First-principles data

Calculations on Li adsorbed on free-standing single-layer InSe with r²SCAN+rVV10 with spin–orbit coupling (remark: a shallow level, mostly set by the cell's size; depends on the cell's size; such values missed their lab check) yield a charge-state transition level (+/0) referenced to the VBM of 1.69 eV, a charge-state transition level (+/0) under the CBM of 0.36 eV and an absolute (+1/0) transition level (vacuum level = 0) of -4.55 eV.
Calculations on a Sc-on-Mo substitution (Sc_Mo) in molybdenite (MoS₂) in P6₃/mmc, #194 with G0W0 from r²SCAN + r²SCAN+rVV10 relaxation energies (remark: less sure for a partly filled d or f shell; not converged with the cell's size; not checked against measurements) yield a charge-state transition level (-/2-) referenced to the VBM of 0.89 eV.
With DD-RSH-CAM, we obtain for a Na interstitial (Naᵢ) in YAG (Y₃Al₅O₁₂) in Ia3̄d, #230 (remark: a lower state may be missing; the carriers may be the host's own; the host's gap may be too wide; this method missed its lab check) a charge-state transition level (+/0) referenced to the VBM of 7.27 eV and a charge-state transition level (+/0) under the CBM of 0.82 eV.
Calculations on Mo on B's site in BN in F-43m with G0W0 from r²SCAN + r²SCAN relaxation energies (remark: less sure for a partly filled d or f shell; the host's gap may be too narrow; a doubtful quasiparticle; not converged with the cell's size; not checked against measurements) yield a charge-state transition level (0/-) referenced to the VBM of 6.11 eV.
With DD-r²SCAN, we obtain for an O-site vacancy (V_O) in sapphire (Al₂O₃) (ground-state configuration in each charge state) (remark: not checked against measurements) a charge-state transition level (2+/+) referenced to the VBM of 4.44 eV, a dε(+2/+1)/dP, referenced to the VBM of -19 meV/GPa and a pressure coefficient of the (+2/+1) transition level relative to the conduction band, as depth below the CBM of 69 meV/GPa.
With HISS, we obtain for a C interstitial (Cᵢ) in beta-Si₃N₄ (net magnetization 2 μB (q = 0), 1 μB (q = -1)) (remark: this method missed its lab check) a charge-state transition level (0/-) referenced to the VBM of 3.02 eV and a charge-state transition level (0/-) under the CBM of 3.60 eV.
With G0W0 from r²SCAN + r²SCAN+rVV10 relaxation energies, we obtain for a C interstitial (Cᵢ) in 1T-HfS₂ in P3̄m1, #164 (remark: a lower state may be missing; a charge may not be stable; not converged with the cell's size; not checked against measurements) a charge-state transition level (2+/+) referenced to the VBM of 0.77 eV, a charge-state transition level (+/0) referenced to the VBM of 0.80 eV, a charge-state transition level (0/-) referenced to the VBM of 1.17 eV and a charge-state transition level (-/2-) referenced to the VBM of 1.26 eV.
Calculations on a Sr-on-Si substitution (Sr_Si) in ordered Ge₀.₂₅Si₀.₇₅ in P4̄m2, #115 (ordered alloy, Wyckoff position 2g with 2 Si and 2 Ge neighbors at an average distance of 2.38 Å) with r²SCAN with HSE06 band edges (remark: a charge may not be stable; this method missed its lab check) yield a charge-state transition level (0/-) referenced to the VBM of 0.70 eV, a charge-state transition level (0/-) under the CBM of 0.22 eV, a charge-state transition level (-/2-) referenced to the VBM of 0.92 eV and a charge-state transition level (-/2-) under the CBM of 0.00 eV.